Mo atom inserted into amorphous Ta2O5, charge +5, mean over cells by PBEsol on r2SCAN geometries (remark: not checked against measurements; a learned potential made the glass; a lower path may be missing; a saddle is unconfirmed) → ΔE‡ for 10 Å migration from the lowest-energy site 3.04 eV
the aqueous reaction HF + Sc(OH)2(NHScCl2(H2O))(H2O) → Sc(OH)2(NH2)(H2O) + ScFCl2(H2O), undissociated molecules at 1 mol/L in pure water, no explicit solvent by PBE0-D3(BJ)/SMD//B3LYP-D4 (remark: checked against only a few measurements; the continuum hydrates HF too weakly) → Gibbs free energy of reaction at 25 °C -94.6 kJ/mol